Calculations on Ba2KGe2Cl (space group Cmmm, orthorhombic) with DFT-PBEsol yield a resistivity ρ at 300 K of 68 μΩ-cm.
Calculations on LiWN2H2 (space group P3m1) with vdW-DF3-opt2 yield a net magnetic moment μ of 0.0 Bohr magnetons per atom.
Calculations on MgCaLi (space group Imma, orthorhombic) (wavelength: 350, thickness: 10) with PBEsol, from the optical spectrum yield a free-carrier plasma energy of 5.13 eV.
Calculations on CoTiGe (space group P-62m, hexagonal) with DFT-r2SCAN yield a ΔHf of -0.6 eV/atom.
Calculations on ordered CsGaI1.5Br1.5 (space group R3m, rhombohedral) with r2SCAN+rVV10 yield a ΔHf of -1.2 eV/atom.
Calculations on Zn2Ca2I (space group P63/mmc, hexagonal) with phonons alone in r2SCAN, at 300 K yield a r2SCAN electron mean free path at 300 K of 6.9 nm.
Calculations on SnZn2Te4 (space group I-4, tetragonal) with DFT-HSE06 yield a theoretical direct gap Eg^dir of 1.24 eV, a ρ_calc of 5.56 g cm⁻³ and a formation energy with respect to competing phases of 18 meV/atom.
Calculations on HfKSeS (space group P21/m, monoclinic) with r2SCAN+rVV10, for the best-conducting or the mean polarisation yield a lowest plasmon energy ħω_p (highest-conductivity or averaged polarization) of 1.63 eV.
Calculations on CoZr6Sb2 (space group P-62m, hexagonal) (wavelength: 633, thickness: 10) with r2SCAN, for the best-conducting or the mean polarisation (remark: above a zero of ε1 at 0.95 eV that is too damped to count) yield a lowest plasmon energy ħω_p (highest-conductivity or averaged polarization) of 17.33 eV.
With PBE, from the optical spectrum, we obtain for ZrAsS (space group P4/nmm, tetragonal) (wavelength: 633, thickness: 10) a free-carrier plasma energy of 5.07 eV.
Calculations on CrNiO4 (space group P2/c, monoclinic) with DFT-HSE06 yield a theoretical direct gap Eg^dir of 1.34 eV.
Calculations on TaO5P (space group Imm2, orthorhombic) with DFT-r2SCAN yield a low-frequency dielectric constant of 16.
With DFT-r2SCAN, we obtain for TiCr3N4 (space group Pm-3m, cubic) a net magnetic moment μ of 0.3 Bohr magnetons per atom.
Calculations on RbZn(CO3)F (space group P-6) with DFT-r2SCAN yield a V/N of 14 Å^3/atom.
With r2SCAN+U, we obtain for CoAg2NaF6 (space group Fm-3m, cubic) a V/N of 12 Å^3/atom.
Calculations on CdHgPtCs2 (space group Immm, orthorhombic) with DFT-r2SCAN yield a resistivity ρ at 300 K of 23 μΩ-cm.
With DFT-HSE06, we obtain for TaNdO4 (space group Cmc21, orthorhombic) (remark: 4f levels left out) a theoretical bandgap of 5.1 eV.
Calculations on ThCaB4C4 (space group P4/m, tetragonal) (wavelength: 532, thickness: 10) with PBEsol, for the best-conducting or the mean polarisation yield a lowest plasmon energy ħω_p (highest-conductivity or averaged polarization) of 17.55 eV.
Calculations on NiLaSiH (space group P-6m2, hexagonal) with DFT-r2SCAN yield a net magnetic moment μ of 0.0 Bohr magnetons per atom.
With r2SCAN+rVV10, we obtain for wurtzite-stannite SnZnCu2S4 a net magnetic moment μ of 0.0 Bohr magnetons per atom.
Calculations on BiSrO2Br (space group Cmcm, orthorhombic) with G0W0@r2SCAN (with r2SCAN's spin-orbit coupling added) yield a theoretical direct QP gap (G₀W₀+SOC) of 4.81 eV and a theoretical minimum direct gap minus fundamental gap from G0W0 with spin-orbit coupling of 0.06 eV.
With phonons alone in r2SCAN, at 300 K, we obtain for Ba2Mg3Cd (space group R-3m) a r2SCAN electron mean free path at 300 K of 2.2 nm.
With DFT-r2SCAN, we obtain for Al2IrRh (space group Fm-3m, cubic) an electrical resistivity of a square nanowire 8 nm wide at 300 K (r2SCAN) of 38.1 μΩ-cm.
With DFT-r2SCAN, we obtain for PbTlHgPd3 (space group P-6m2, hexagonal) a net magnetic moment μ of 0.0 Bohr magnetons per atom.
With DFT-r2SCAN, we obtain for Yb2BaSiO5 (space group I4/mcm, tetragonal) a ΔHf of -3.2 eV/atom.
Calculations on RhRuZrLi (space group F-43m, cubic) with r2SCAN+rVV10 yield a net magnetic moment μ of 0.0 Bohr magnetons per atom.
Calculations on BiLiI4 (space group P2/c, monoclinic) with r2SCAN+rVV10 yield a ΔHf of -0.8 eV/atom.
With DFT-r2SCAN, we obtain for Hf2SiAsTe2 (space group P-4m2, tetragonal) a resistivity ρ at 300 K of 17 μΩ-cm.
Calculations on Au3Ba2K (space group P-3m1, trigonal) with DFT-PBE yield a ΔHf of -0.6 eV/atom.
Calculations on Hg2GeSe4 (space group I-4) with an optimally tuned hybrid (PBE-based) yield an optimally tuned αSR of 25.7 % and a second central moment of the Wannier function used in the tuning procedure of 2.78 Å².
Calculations on Ti4PbC2Bi (space group P-6m2, hexagonal) with anisotropic Eliashberg theory in PBEsol yield a Tc (aniso. Eliashberg) of 0.2 K.
Calculations on ScCl2 (space group P-3m1, trigonal) with r2SCAN+rVV10 yield a theoretical bandgap of 0.0 eV.